Computed values

V₄HgC₂ [P-3m1]
functional: r2SCAN
bulk modulus: 180 GPa

V₂ZnN [Cmcm]
functional: PBEsol
bulk modulus: 195 GPa

BaAl₂ZrO₆ [C2/c]
functional: r2SCAN
bulk modulus: 94 GPa

Fe₂PN₃ [Cmc2₁]
functional: r2SCAN
bulk modulus: 181 GPa

Heusler Ru2TaGa [Fm-3m]
functional: r2SCAN+rVV10
bulk modulus: 270 GPa

Y₂Bi₁₂HfRuO₂₄ [R-3]
functional: r2SCAN
bulk modulus: 61 GPa

Cu5AuGa2Al4O12 [P2/m]
functional: r2SCAN
bulk modulus: 183 GPa

W₃SeS₅ [Cmc2₁]
functional: r2SCAN+rVV10
bulk modulus: 58 GPa